Formula  Space group  Theory  DOS at the Fermi level [per eV per atom]
AgO6PtSr3  R-3c, No. 167  DFT-r2SCAN  0.34
Mg5Zn  Cm, No. 8  DFT-r2SCAN  0.33
GaPd2Sr8  Cm, No. 8  DFT-r2SCAN  0.54
In3Y12Zr  P4/mmm, No. 123  DFT-r2SCAN  0.82
SrPtZnAl  R3m  DFT-r2SCAN  0.36
As2Ba3Bi2Pd4  P-3m1, No. 164  r2SCAN+rVV10  0.46
AuCa4In  P21/m, No. 11  DFT-r2SCAN  0.67
F9RbZn3  P6/mmm, No. 191  DFT-r2SCAN  0.36
Ba2InSi3Zn4  P-4m2, No. 115  DFT-r2SCAN  0.21
AuGa3Rh4  P4/mmm, No. 123  DFT-r2SCAN  0.42
Cu3MgPt4  Pmma, No. 51  DFT-r2SCAN  0.41
Ba2LaReO6  Fm-3m  DFT-r2SCAN  0.42